Simulation summary

According to r2SCAN meta-GGA, Sn on Si's site next to a vacancy of Si in diamond cubic Si (Fd-3m) (in the lowest form on its migration path) (remark: this method missed its lab check) has a relaxation volume for q = -1, EF at the VBM of -10.9 Å³ and a relaxation volume at charge -1, Fermi level at the bottom of the conduction band of -8.1 Å³.

At the r2SCAN meta-GGA level, a vacancy–oxygen defect pair (v_{C}–O_{C}) in 4H-silicon carbide (in its lowest form at each charge) (remark: not checked against measurements) shows a relaxation volume in charge state 0 of -1.3 Å³, a rate of change of formation energy with (001) in-plane biaxial tensile strain at charge 0 of 229 meV/%, a strain derivative of the defect formation energy for uniaxial stress along [100] (tensile strain positive), charge state 0, minimum over defect orientations of -75 meV/% and a strain derivative of the defect formation energy for uniaxial stress along [100] (tensile strain positive), charge state 0, maximum over defect orientations of 175 meV/%.

At the r2SCAN meta-GGA level, a titanium interstitial (Ti_{i}) in monoclinic hafnia (P21/c) (in the lowest form on its migration path) (remark: not checked against measurements) shows a relaxation volume for q = +2, EF at the VBM of 5.9 Å³ and a relaxation volume at charge +2, Fermi level at the bottom of the conduction band of 7.7 Å³.